{"formula": "CrV₇", "sg": "No. 139", "case": "Ni_Cr, 1 out of 4", "xc": "DFT-PBEsol", "density of states within about 0.4 eV of the Fermi energy [states/eV per atom]": 1.365}
{"formula": "S₄Se₄TaW₃", "sg": "No. 25", "xc": "DFT (LDA)", "density of states within about 0.4 eV of the Fermi energy [states/eV per atom]": 0.290}
{"formula": "Zr4AuC2As", "sg": "P-6m2", "case": "Ta substituting for Zr (site 2 of 2), 1 in 16", "xc": "r²SCAN+SOC", "density of states within about 0.4 eV of the Fermi energy [states/eV per atom]": 0.480}
{"formula": "CCo₃CuLa", "sg": "No. 191", "case": "N_C, 1 out of 6", "xc": "HSEsol", "density of states within about 0.4 eV of the Fermi energy [states/eV per atom]": 0.346}
{"formula": "CGe₁₀Si₅", "sg": "No. 6", "case": "P_Ge (site 3 of 10), 1 out of 20", "xc": "HSEsol", "density of states within about 0.4 eV of the Fermi energy [states/eV per atom]": 0.090}
{"formula": "PdPt₂V", "sg": "No. 123", "case": "neutral Va_Pd, 32-atom supercell", "xc": "DFT-PBEsol", "density of states within about 0.4 eV of the Fermi energy [states/eV per atom]": 1.001, "spin polarization near the Fermi level [%]": 68.39, "total spin moment per cell [μB]": 9.406, "largest atomic spin magnetic moment [μB]": 1.417}
{"formula": "Ta5Nb2C7", "sg": "R-3m", "case": "B substituting for C (site 2 of 4), 4.76% B", "xc": "DFT-r2SCAN", "density of states within about 0.4 eV of the Fermi energy [states/eV per atom]": 0.313}
{"formula": "BaGaZn", "sg": "No. 187", "xc": "DFT-HSE06", "density of states within about 0.4 eV of the Fermi energy [states/eV per atom]": 0.592}
{"formula": "UFe6Ge6", "sg": "P6/mmm", "case": "Si substituting for Ge (site 3 of 3), 5.56% Si", "xc": "DFT-PBEsol", "density of states within about 0.4 eV of the Fermi energy [states/eV per atom]": 1.273, "spin polarization near the Fermi level [%]": -10.15, "total spin moment per cell [μB]": 27.57, "largest atomic spin magnetic moment [μB]": 1.410}
{"formula": "AgAuMgZr", "sg": "No. 216", "case": "Ta_Zr, 1 out of 8", "xc": "DFT-r2SCAN", "density of states within about 0.4 eV of the Fermi energy [states/eV per atom]": 0.427}
{"formula": "In₂NOY₆", "sg": "No. 225", "case": "S_N, S doping level: 14.3%", "xc": "DFT-HSE06", "density of states within about 0.4 eV of the Fermi energy [states/eV per atom]": 0.416}
{"formula": "Ag₂SrZn", "sg": "No. 166", "case": "neutral Cᵢ, 32-atom supercell", "xc": "DFT-PBEsol", "density of states within about 0.4 eV of the Fermi energy [states/eV per atom]": 0.446}
{"formula": "B₁₂U", "sg": "No. 225", "xc": "HISS", "density of states within about 0.4 eV of the Fermi energy [states/eV per atom]": 0.162}
{"formula": "T′-phase CuLa₂O₄", "xc": "DFT-PBEsol", "remark": "doubtful: the average over energy may be far from the value at the Fermi level itself, and can even change the other way", "density of states within about 0.4 eV of the Fermi energy [states/eV per atom]": 0.264}
{"formula": "hexagonal B₂Nb", "case": "Ga_Nb, Ga doping level: 6.25%", "xc": "DFT-r2SCAN", "density of states within about 0.4 eV of the Fermi energy [states/eV per atom]": 0.326}
{"formula": "Y4GaAsS2", "sg": "P2/m", "xc": "DFT-r2SCAN", "density of states within about 0.4 eV of the Fermi energy [states/eV per atom]": 0.284}
{"formula": "AgLaNiSi₂", "sg": "No. 129", "case": "neutral Va_La, 30-atom supercell", "xc": "HISS", "density of states within about 0.4 eV of the Fermi energy [states/eV per atom]": 0.315}
{"formula": "δ-Pd2Al3", "sg": "P-3m1", "xc": "SOGGA", "density of states within about 0.4 eV of the Fermi energy [states/eV per atom]": 0.236}
{"formula": "Co2AlSi2", "sg": "P-3m1", "xc": "HSEsol", "density of states within about 0.4 eV of the Fermi energy [states/eV per atom]": 0.226}
{"formula": "MoO₄Sr₂", "sg": "No. 69", "xc": "DFT-r2SCAN", "density of states within about 0.4 eV of the Fermi energy [states/eV per atom]": 0.353}
{"formula": "Nb₁₄PtW", "sg": "No. 65", "case": "Mo_Nb (site 3 of 6), 1 out of 28", "xc": "DFT-HSE06", "density of states within about 0.4 eV of the Fermi energy [states/eV per atom]": 0.799}
{"formula": "AsMgNi₂O₆", "sg": "No. 146", "xc": "OFR2", "density of states within about 0.4 eV of the Fermi energy [states/eV per atom]": 0.228, "spin polarization near the Fermi level [%]": 99.09, "largest atomic spin magnetic moment [μB]": 1.351}
{"formula": "WRu6Al5", "sg": "Cmmm", "xc": "MGGAC", "density of states within about 0.4 eV of the Fermi energy [states/eV per atom]": 0.463}
{"formula": "GeY", "sg": "No. 15", "xc": "DFT (LDA)", "density of states within about 0.4 eV of the Fermi energy [states/eV per atom]": 0.616}